Calculated properties

Calculations on C3 Hf2 N1 Ti2 (space group R3m, no. 160) (+1.6% uniaxial strain along [1-100], other dimensions held) with PET-OMAD-S (machine-learned potential) yield a strain energy of 3.882 meV/atom and a uniaxial stress (+ tensile, − compressive) of 7.047 GPa.

Calculations on As6 Ga1 In5 (space group Pm, no. 6) (+1.5% biaxial strain in the (010) plane) with PET-OMAD-S (machine-learned potential) yield a strain energy of 4.066 meV/atom and an average in-plane stress (tensile positive) of 1.552 GPa.

Calculations on N1 Si1 Ti1 (space group I4_1md, no. 109) (+1.6% biaxial strain in the (001) plane) with MACE-MPA-0 (machine-learned potential) yield a strain energy of 2.949 meV/atom and an average in-plane stress (tensile positive) of 2.400 GPa.

Calculations on O9 Pb3 Ti2 Zr1 (space group Pmm2, no. 25) (+1.6% biaxial strain in the (001) plane, other dimensions held) with DFT-PBE yield a strain energy of 5.383 meV/atom and an average in-plane stress (tensile positive) of 3.709 GPa.

With DFT-PBE, we obtain for a sheet of PbFI (+1.5% biaxial strain in its plane) a strain energy of 1.955 meV/atom and a mean normal membrane stress (tension positive) of 0.801 N/m.

With CHGNet 0.3.0 (machine-learned potential), we obtain for WTi3CN3 (space group P3m1) (+1.5% uniaxial strain along [11-20], other dimensions held) a strain energy of 2.240 meV/atom and a uniaxial stress (+ tensile, − compressive) of 4.760 GPa.

Calculations on 3C-SiC (space group F-43m) (+0.5% biaxial strain in the (111) plane) with Tersoff (force field) yield a strain energy of 0.948 meV/atom and an average in-plane stress (tensile positive) of 2.985 GPa.

Calculations on Ag5 Cu1 Sn2 (space group Pmm2, no. 25) (-3% biaxial strain in the (100) plane) with PET-OMAD-S (machine-learned potential) yield a strain energy of 12.76 meV/atom and an average in-plane stress (tensile positive) of -4.222 GPa.

With DFT-r2SCAN, we obtain for K2PdCl4 (potassium tetrachloropalladate(II)) (space group P4/mmm, no. 123) (+1.2% biaxial strain in the (100) plane) a strain energy of 0.497 meV/atom and an average in-plane stress (tensile positive) of 0.387 GPa.

With rigid-ion Morse (force field), we obtain for O4 Si1 Sn1 (space group Cmmm, no. 65) (+1% biaxial strain in the (001) plane) a strain energy of 2.996 meV/atom and an average in-plane stress (tensile positive) of 4.699 GPa.

Calculations on Pb1 Se2 Sn1 (space group R-3m, no. 166) (-3.6% biaxial strain in the (10-10) plane, other dimensions held) with DFT-PBE yield a strain energy of 29.20 meV/atom and an average in-plane stress (tensile positive) of -4.903 GPa.

With PET-OMAD-S+D3(BJ) (machine-learned potential), we obtain for SbSBr (antimony sulfobromide) (space group Pnma, no. 62) (+2% biaxial strain in the (010) plane, other dimensions held) a strain energy of 3.835 meV/atom and an average in-plane stress (tensile positive) of 1.181 GPa.